Calculated properties

crystal, system, method, remark, result
pair of neutral B and K atoms in vacuum, "lowest electronic state found, relative to the separate atoms", scalar-relativistic PBE0, not checked against measurements, two-body interaction energy at 0.7 Å separation 115.6 eV; two-body interaction energy at 0.8 Å separation 72.53 eV; two-body interaction energy at 0.9 Å separation 45.24 eV; two-body interaction energy at 1 Å separation 28.53 eV; two-body interaction energy at 1.1 Å separation 18.42 eV; two-body interaction energy at 1.2 Å separation 12.29 eV
pair of neutral Nb and Au atoms in vacuum, "lowest electronic state found, relative to the separate atoms", scalar-relativistic Hartree-Fock, not checked against measurements, two-body interaction energy at 1.4 Å separation 43.69 eV; two-body interaction energy at 1.5 Å separation 28.93 eV; two-body interaction energy at 1.6 Å separation 19.39 eV; two-body interaction energy at 1.8 Å separation 8.582 eV; two-body interaction energy at 2 Å separation 3.364 eV; two-body interaction energy at 2.2 Å separation 0.857 eV
pair of neutral Ag and La atoms in vacuum, "lowest electronic state found, relative to the separate atoms", scalar-relativistic Hartree-Fock, not checked against measurements, two-body interaction energy at 0.8 Å separation 723.4 eV; two-body interaction energy at 0.9 Å separation 453.0 eV; two-body interaction energy at 1 Å separation 282.8 eV; two-body interaction energy at 1.1 Å separation 177.9 eV; two-body interaction energy at 1.2 Å separation 114.1 eV; two-body interaction energy at 1.3 Å separation 74.69 eV
pair of neutral Ga and I atoms in vacuum, "lowest electronic state found, relative to the separate atoms", scalar-relativistic Hartree-Fock, not checked against measurements, two-body interaction energy at 0.3 Å separation 9855.0 eV; two-body interaction energy at 0.35 Å separation 6652.1 eV; two-body interaction energy at 0.4 Å separation 4695.8 eV; two-body interaction energy at 0.45 Å separation 3308.1 eV; two-body interaction energy at 0.5 Å separation 2373.5 eV; two-body interaction energy at 0.6 Å separation 1325.7 eV